Simulation summary

## m-ZrO<sub>2</sub> (001) slab in vacuum (P21/c, 6 cation layers), 1 O replaced by 2 F apiece on each surface per 27 Å² cell
r2SCAN+rVV10 results
remark: not checked against measurements
effective co-ordination number of cation layer 1, counting inwards from each face and averaging the two: 5.9
effective co-ordination number of cation layer 2, counting inwards from each face and averaging the two: 6.7
effective co-ordination number of cation layer 3, counting inwards from each face and averaging the two: 6.7

## Pmn21-HfO<sub>2</sub> (polar orthorhombic) as a freestanding (101) slab 6 cation layers thick, indexed on a 3.4 × 5.1 × 3.8 Å cell, with 1 × (OH⁻ added on the positive face and H⁺ added on the negative face) per 26 Å² cell, faces named by its polarization as cut
r2SCAN+rVV10 results
remark: not checked against measurements; the film left that phase as it relaxed, and what it became depends on the search
effective coordination number CN_eff for cation plane 1, starting from the surface with positive polarization charge: 5.5
effective coordination number CN_eff for cation plane 2, starting from the surface with positive polarization charge: 6.8
effective coordination number CN_eff for cation plane 3, starting from the surface with positive polarization charge: 6.8
effective coordination number CN_eff for cation plane 4, starting from the surface with positive polarization charge: 6.7
effective coordination number CN_eff for cation plane 5, starting from the surface with positive polarization charge: 6.7
effective coordination number CN_eff for cation plane 6, starting from the surface with positive polarization charge: 5.8

## a free-standing (001) film of 6 cation layers cut from tetragonal (P42/nmc) Hf0.5Zr0.5O2, indexed on a 3.6 × 3.6 × 5.2 Å cell, Hf and Zr in alternate planes, with 4 H2O taken up on each face per 26 Å² cell
r2SCAN+rVV10 results
remark: not checked against measurements; the film left that phase as it relaxed, and what it became depends on the search
effective co-ordination number of cation layer 1, counting inwards from each face and averaging the two: 6.6
effective co-ordination number of cation layer 2, counting inwards from each face and averaging the two: 6.7
effective co-ordination number of cation layer 3, counting inwards from each face and averaging the two: 6.8